Compound & Space group & System & Functional & Remark & Result \\
\hline
PtNiO2 & R-3m & - & r2SCAN & not the ground state & density of states within about 0.2 eV of the Fermi energy 0.394 states/eV per atom; average v$_{F}$ 4.603 10⁵ m/s; spin polarization ratio near the Fermi energy 75.20 %; maximum local spin moment 1.143 μ_B \\
tetragonal TaPd$_{5}$Zn$_{4}$ & P4/mmm & - & r2SCAN & - & lattice parameter along the a axis 2.858 Å; length of lattice vector c 17.57 Å \\
TeSe2 & - & neutral Te vacancy in a sheet, 36-atom cell & HSE12 & doubtful: the run may have ended in a false, metastable or unconverged electronic or spin state & conduction band minimum below the vacuum level 5.98 eV \\
orthorhombic Ge$_{3}$Si & Pmm2 & As$_{\mathrm{Ge}}$ (next to 4 Ge), 1 in 24 & r2SCAN & - & substitutional energy 0.56 eV \\
monoclinic Sn$_{2}$Si$_{4}$C$_{3}$Ge$_{3}$ & Pm & - & vdW-DF2 & doubtful & density of states within about 0.4 eV of the Fermi energy 0.227 states/eV per atom \\
tetragonal VMo$_{4}$GeSi$_{2}$(101) surface & I4/mcm & 8.6 Å film & PBEsol & - & workfunction 4.40 eV \\
orthorhombic BaSrGe$_{3}$ & Cmcm & - & optB88-vdW & - & calculated VBM–CBM gap 0.00 eV \\
InSn & I41/amd & - & BEEF-vdW & - & average v$_{F}$ 11.81 10⁵ m/s \\
trigonal Pt$_{3}$TeS$_{2}$Se$_{3}$ & P3m1 & Pt$_{\mathrm{Se}}^{×}$ (site 2 of 3), 36-atom cell & r2SCAN+D3(BJ) & - & maximum host-atom displacement 0.197 Å \\
monoclinic Ca$_{2}$YAu$_{3}$ & C2/m & La$_{\mathrm{Y}}$, 1 in 4 & HISS & - & density of states within about 0.4 eV of the Fermi energy 0.513 states/eV per atom \\
KNaTiF6 & P312 & - & HSE12 & - & calculated largest E$_{g}$ near the Fermi energy 7.951 eV; calculated HOMO-LUMO gap 7.951 eV \\
pyrite-type magnesium ditelluride(110) surface & Pa$\bar{3}$ & 12.4 Å film & LDA & - & calculated VBM–CBM gap 0.89 eV \\